Simulation summary

We ran SevenNet-0 (machine-learned potential) on monoclinic TiSiN2O in Cc (under uniaxial strain of +1% in the [001] direction, other dimensions fixed) and found that its E_strain is 0.729 meV atom⁻¹ and its longitudinal stress in uniaxial tension (+) or compression (−) is 1.613 GPa.
When monoclinic ordered RuCl1.5Br1.5 in Pm ((001) in-plane biaxial strain of +1%) is calculated with PBE+D3(BJ), the E_strain is 1.051 meV atom⁻¹ and the mean in-plane stress σ∥ (positive = tensile) is 0.554 GPa.